{"formula": "AlSi2P", "sg": "R3m, No. 160", "case": "temperature: 300, grain: 20", "xc": "r²SCAN+rVV10", "phonon thermal conductivity along the c axis at room temperature from r2SCAN Boltzmann transport calculations [W/(m K)]": 88.66}
{"formula": "Sr2HfZrSe2S4", "sg": "P2_1/m, No. 11", "xc": "r²SCANh", "computed E_g (direct) [eV]": 1.24, "calculated density [g/cm3]": 5.03}